DFT results

[PET-MAD-S 1.6+D3(BJ) (machine-learned potential)] ordered Ga0.5Al0.5Se0.875S0.125 in P3m1: enthalpy of formation = -0.77 eV atom⁻¹
[r2SCAN-L] Sc3Ni2Zn in P4/mmm: enthalpy of formation = -0.45 eV atom⁻¹